orthorhombic BiSbSe3 (Pnma, orthorhombic), -2% uniaxial strain along [010] by PBE+D3(BJ) → maximum distance from Sb to its first-shell neighbors 3.044 Å, mean transverse strain ε_trans 0.571 %
orthorhombic GeSi2O6 (C222, orthorhombic), -1.6% biaxial strain in the (010) plane by PET-OMAD-S (machine-learned potential) → atomic volume 14.5 Å³/atom